{"formula": "rhombohedral Ra₂AsI", "sg": "R3̄m, #166", "xc": "HSE06", "calculated smallest direct gap [eV]": 1.952}
{"formula": "orthorhombic Ag₂HgSI₂", "sg": "Cmc2₁, #36", "xc": "r2SCAN+rVV10", "calculated smallest direct gap [eV]": 1.732}
{"formula": "tetragonal Cd₅SSe₄", "sg": "I4̄, #82", "case": "(100) surface plane, 9.5 Å thick layer", "xc": "r2SCAN", "calculated smallest direct gap [eV]": 1.180}
{"formula": "monoclinic Al₂Te₃", "sg": "Cc, #9", "case": "(010) surface plane, 12.7 Å thick layer", "xc": "HSE06", "calculated smallest direct gap [eV]": 2.071, "experiment": "bulk Al2Te3 (hexagonal, P63mc): band gap = 2.2 eV"}
{"formula": "monoclinic Ca₆S₅", "sg": "C2/m, #12", "case": "(010) surface plane, 11.9 Å thick layer", "xc": "HISS", "calculated smallest direct gap [eV]": 1.689}
{"formula": "Tl2PdClBr3", "sg": "Amm2", "case": "(010) surface, 20.2 Å film", "xc": "HSE06", "calculated smallest direct gap [eV]": 2.167}
{"formula": "tetragonal BaMg₂As₂", "sg": "I4/mmm, #139", "case": "(100) surface plane, 8.6 Å thick layer", "xc": "HSE06", "calculated smallest direct gap [eV]": 1.030}
{"formula": "Ba2MgAsSb", "sg": "Cmc21", "case": "(100) surface, 9.5 Å film", "xc": "HSE06", "calculated smallest direct gap [eV]": 1.216}